Computed values

1. B2 SrS: r2SCAN meta-GGA specific isochoric heat capacity cv at T = 298 K 0.399 J g⁻¹ K⁻¹
2. Sr3ScIrO6 [R-3c]: r2SCAN meta-GGA specific isochoric heat capacity cv at T = 298 K 0.376 J g⁻¹ K⁻¹
3. K3AsSe3 [P213]: r2SCAN+rVV10 specific isochoric heat capacity cv at T = 298 K 0.393 J g⁻¹ K⁻¹
4. ordered AuIn0.5Ga0.5O3 [C2/c]: r2SCAN meta-GGA specific isochoric heat capacity cv at T = 298 K 0.284 J g⁻¹ K⁻¹